Simulation summary

Q: What does r²SCAN give for Ag2VO2(AsO4) (space group P-1)?
A: The elastic constant C24 is -12.1 GPa, the elastic constant C25 is 7.8 GPa, the elastic constant C26 is -8.5 GPa, the elastic constant C34 is -5.5 GPa, the elastic constant C35 is 11.3 GPa and the elastic constant C36 is -12.4 GPa.

Task: estimate the r²SCAN result for anorthite (CAS2) (space group P-1, No. 2).
Answer: elastic constant C24 -3.0 GPa, elastic constant C25 4.0 GPa, elastic constant C26 -1.5 GPa, elastic constant C34 -13.1 GPa, elastic constant C35 15.1 GPa and elastic constant C36 -11.7 GPa

Q: What does r²SCAN give for CaSnP2O8 (space group C2/c, No. 15)?
A: The elastic constant C46 is 16.9 GPa.

Q: What does r²SCAN give for CuAu2Zn (space group P4/mmm)?
A: The elastic constant C11 is 194 GPa, the elastic constant C12 is 109 GPa, the elastic constant C13 is 142 GPa, the elastic constant C33 is 151 GPa, the elastic constant C44 is 59.7 GPa and the elastic constant C66 is 14.7 GPa.

Q: What does r²SCAN give for Bi2YbO4I (space group P4/mmm, No. 123)?
A: The elastic constant C11 is 168 GPa, the elastic constant C12 is 83.8 GPa, the elastic constant C13 is 33.9 GPa, the elastic constant C33 is 86.3 GPa, the elastic constant C44 is 29.0 GPa and the elastic constant C66 is 83.3 GPa.

Task: estimate the r²SCAN result for BaB2O4 (space group R-3c).
Answer: elastic constant C11 121 GPa, elastic constant C12 55.0 GPa, elastic constant C13 25.4 GPa, elastic constant C33 40.7 GPa, elastic constant C44 6.5 GPa and elastic constant C14 4.6 GPa

Q: What does r²SCAN give for Cu5Pd5B2 (space group F-43m, No. 216)?
A: The elastic constant C11 is 260 GPa, the elastic constant C12 is 153 GPa and the elastic constant C44 is 65.3 GPa.

Q: What does r²SCAN give for Nb2CrTe4 (space group C2/m, No. 12)?
A: The elastic constant C44 is 43.0 GPa, the elastic constant C55 is 27.8 GPa, the elastic constant C66 is 27.6 GPa, the elastic constant C15 is -10.3 GPa, the elastic constant C25 is 13.0 GPa and the elastic constant C35 is -0.2 GPa.

Task: estimate the r2SCAN+U result for Li2MnBr4 (space group Cmmm).
Answer: elastic constant C11 36.9 GPa, elastic constant C12 14.5 GPa, elastic constant C13 9.0 GPa, elastic constant C22 36.3 GPa, elastic constant C23 15.1 GPa and elastic constant C33 53.8 GPa

Task: estimate the r2SCAN+U+rVV10 result for TlMo2O2Cl7 (space group Pmmn).
Answer: elastic constant C44 8.3 GPa, elastic constant C55 10.6 GPa and elastic constant C66 8.4 GPa

Q: What does r²SCAN give for LaYCr2C3 (space group Cm)?
A: The elastic constant C11 is 222 GPa, the elastic constant C12 is 87.7 GPa, the elastic constant C13 is 92.2 GPa, the elastic constant C22 is 196 GPa, the elastic constant C23 is 93.2 GPa and the elastic constant C33 is 232 GPa.

Task: estimate the r2SCAN+rVV10 result for BiAuLa (space group R-3m, No. 166).
Answer: elastic constant C11 93.0 GPa, elastic constant C12 57.7 GPa, elastic constant C13 51.4 GPa, elastic constant C33 94.0 GPa, elastic constant C44 29.8 GPa and elastic constant C14 -6.8 GPa

Q: What does r²SCAN give for Ru4CaP12 (space group Im-3, No. 204)?
A: The elastic constant C11 is 280 GPa, the elastic constant C12 is 112 GPa and the elastic constant C44 is 107 GPa.

Q: What does r²SCAN give for Fe2Sc3Si4 (space group C2/m, No. 12)?
A: The elastic constant C46 is -2.5 GPa.

Q: What does r2SCAN+U give for MgCr2O10P2 (space group P-1, No. 2)?
A: The elastic constant C44 is 108 GPa, the elastic constant C55 is 105 GPa, the elastic constant C66 is 59.2 GPa, the elastic constant C14 is 3.2 GPa, the elastic constant C15 is 20.2 GPa and the elastic constant C16 is 0.0 GPa.

Task: estimate the r²SCAN result for SnAs2O4 (space group P2_1/c, No. 14).
Answer: elastic constant C11 45.3 GPa, elastic constant C12 6.1 GPa, elastic constant C13 9.0 GPa, elastic constant C22 49.1 GPa, elastic constant C23 -0.6 GPa and elastic constant C33 32.5 GPa

Q: What does r2SCAN+rVV10 give for Ba10Sb4O3 (space group I4/mmm)?
A: The elastic constant C11 is 79.1 GPa, the elastic constant C12 is 25.1 GPa, the elastic constant C13 is 26.3 GPa, the elastic constant C33 is 66.0 GPa, the elastic constant C44 is 20.3 GPa and the elastic constant C66 is 23.7 GPa.

Q: What does r²SCAN give for W3Mo (space group Immm)?
A: The elastic constant C44 is 175 GPa, the elastic constant C55 is 141 GPa and the elastic constant C66 is 140 GPa.

Task: estimate the r²SCAN result for AlPdHo (space group Pnma, No. 62).
Answer: elastic constant C44 64.9 GPa, elastic constant C55 22.0 GPa and elastic constant C66 32.7 GPa

Task: estimate the r2SCAN+U result for V3ZnO7 (space group P-1, No. 2).
Answer: elastic constant C24 -17.6 GPa, elastic constant C25 5.1 GPa, elastic constant C26 -58.8 GPa, elastic constant C34 -21.3 GPa, elastic constant C35 -42.1 GPa and elastic constant C36 -1.8 GPa

Q: What does r²SCAN give for Ni4MnV (space group C2/m, No. 12)?
A: The elastic constant C46 is -46.4 GPa.

Task: estimate the r²SCAN result for ZnPtY2 (space group P2_1/m, No. 11).
Answer: elastic constant C46 -3.9 GPa

Q: What does r2SCAN+U give for V2YCaO6 (space group Pc, No. 7)?
A: The elastic constant C46 is 0.5 GPa.

Task: estimate the r²SCAN result for ordered Hf0.5Ti0.5N (space group I4_1/amd, No. 141).
Answer: elastic constant C11 594 GPa, elastic constant C12 127 GPa, elastic constant C13 123 GPa, elastic constant C33 576 GPa, elastic constant C44 147 GPa and elastic constant C66 151 GPa

Q: What does r2SCAN+rVV10 give for C8H12CaN2O8 (space group P2_1/c, No. 14)?
A: The elastic constant C11 is 40.2 GPa, the elastic constant C12 is 27.7 GPa, the elastic constant C13 is 17.5 GPa, the elastic constant C22 is 41.7 GPa, the elastic constant C23 is 26.3 GPa and the elastic constant C33 is 84.2 GPa.

Task: estimate the r²SCAN result for Mo6Ta5Zr (space group Immm, No. 71).
Answer: elastic constant C11 302 GPa, elastic constant C12 158 GPa, elastic constant C13 207 GPa, elastic constant C22 349 GPa, elastic constant C23 158 GPa and elastic constant C33 301 GPa

Task: estimate the r²SCAN result for NiEuGe2 (space group Cmcm, No. 63).
Answer: elastic constant C11 138 GPa, elastic constant C12 54.9 GPa, elastic constant C13 39.0 GPa, elastic constant C22 153 GPa, elastic constant C23 75.9 GPa and elastic constant C33 166 GPa

Q: What does r²SCAN give for PdRu5V4 (space group P4/mmm, No. 123)?
A: The elastic constant C11 is 351 GPa, the elastic constant C12 is 198 GPa, the elastic constant C13 is 199 GPa, the elastic constant C33 is 311 GPa, the elastic constant C44 is 96.7 GPa and the elastic constant C66 is 119 GPa.

Q: What does r²SCAN give for La2BaF8 (space group C2/m, No. 12) (remark: elastically unstable)?
A: The elastic constant C11 is 149 GPa, the elastic constant C12 is 39.9 GPa, the elastic constant C13 is 30.1 GPa, the elastic constant C22 is 147 GPa, the elastic constant C23 is 47.3 GPa and the elastic constant C33 is 114 GPa.

Q: What does r²SCAN give for Ga3CuTi2 (space group Cm, No. 8)?
A: The elastic constant C46 is -6.2 GPa.

Q: What does r2SCAN+rVV10 give for CaB3O3(OH)5·H2O (space group P-1, No. 2)?
A: The elastic constant C44 is 20.1 GPa, the elastic constant C55 is 26.7 GPa, the elastic constant C66 is 28.2 GPa, the elastic constant C14 is -6.3 GPa, the elastic constant C15 is -0.5 GPa and the elastic constant C16 is 8.0 GPa.

Task: estimate the r²SCAN result for Co5YP3 (space group Pnma, No. 62).
Answer: elastic constant C11 346 GPa, elastic constant C12 127 GPa, elastic constant C13 118 GPa, elastic constant C22 313 GPa, elastic constant C23 128 GPa and elastic constant C33 374 GPa